Computed values

rev-vdW-DF2 predicts that an O$_2$ adsorbate on Si-terminated Mo$_3$Si(110) bearing 17.0 O atoms nm⁻² (simulation cell of 1.35 nm² in the surface plane) (remark: the surface itself rearranges; the layer rearranges into a lower form than its reference; an adsorbed state may be short-lived; it may split as it lands; the layer has a lower arrangement that the search missed; the search may have missed a lower arrangement of the layer; may include a further rebuilding of the surface) has a shortest adsorbate-to-substrate O–Si bond distance of 1.64 Å and an O–O bond distance in the adsorbate of 1.58 Å.
rev-vdW-DF2 gives H$_2$O on Si-terminated IrSi(011) (cell axes b < a < c) pre-covered with 15.3 Si/nm² (simulation cell of 1.57 nm² in the surface plane) (remark: the surface itself rearranges; the layer is metastable) a shortest adsorbate-to-substrate O–Si bond distance of 2.02 Å and a longest intra-adsorbate O-H bond length of 1.00 Å.
rev-vdW-DF2 gives dmap adsorbed on Ni-terminated δ-Ni2Si(100) (axes b < a < c) precovered with 15.3 Si per nm² (1.05 nm² cell, dmap: 1-dimethylamino-2-propoxide) a shortest adsorbate-to-substrate O–Si bond distance of 1.70 Å, a shortest adsorbate-to-substrate N–Si bond distance of 2.19 Å, a longest intra-adsorbate C-C bond length of 1.53 Å, a r(C–O) within the adsorbate of 1.43 Å and a longest intra-adsorbate C-N bond length of 1.50 Å.